DFT results

NaTaSO₂ [P4/mmm], +1% biaxial strain in the (110) plane by DFT-LDA -> electron effective mass 0.27 electron masses